DFT results

An O atom (neighbours Ga at 1.83 Å (which has 3 O), Zn at 1.99 Å (4 O), In at 2.11 Å (5 O); 2.91 Å from the defect) at an O vacancy (charge +1; the missing O was bonded to 1 In, 1 Ga and 2 Zn; nearest metals Ga at 1.9 Å, Zn at 2.0 Å, Zn at 2.3 Å, In at 2.5 Å and Zn at 3.0 Å) in non-crystalline InGaZnO4 formed by cooling at 3 kelvin per picosecond was studied in r2SCAN meta-GGA (remark: not checked against measurements; a learned potential made the glass; this form is never the stable one in HSE06), where its ¹⁷O a_iso equals -62.1 MHz, its ¹⁷O hyperfine coupling Axx (smallest-magnitude principal value) equals -48.3 MHz, its intermediate-magnitude principal value of the ¹⁷O hyperfine tensor equals -48.7 MHz and its largest-magnitude ¹⁷O A-tensor principal component equals -89.4 MHz.